First-principles data

Formula & System & Theory & Remark & Result \\
\hline
the gas-phase oxidative addition Pt(CH3)2(CO) + GeH4 → PtH(GeH3)(CH3)2(CO) & - & ωB97X-D3(BJ) & a species has a lower, rearranged form; the bond is only partly broken in the product & d(Ge–H) of the broken bond in the product 1.74 Å; Ge-H Mayer BO (cleaved bond, product) 0.49; length of the newly formed Pt–Ge bond in the product 2.52 Å; Mayer's bond order for the new platinum-germanium bond in the reaction product 0.54; length of the newly formed Pt–H bond in the product 1.68 Å; Mayer's bond order for the new platinum-hydrogen bond in the reaction product 0.45 \\
transition state in the aqueous oxidation of the Ge-H bond of GeH(SiH3)2-H (a cluster model of SiGe) by HO2⁻ & 3 further explicit waters, etchant at 1 mol/L, one-step oxidation; at this point: Ge-O forms, H-O forms, Ge-H breaks, O-O breaks and H transfer & B3LYP-D4/C-PCM & - & Ge–H distance to the leaving group 1.657 Å; magnitude of the imaginary frequency ν‡ 798 cm⁻¹; incipient Ge–O bond length 2.746 Å; ∠(incoming group···central atom–leaving group) 20 degrees \\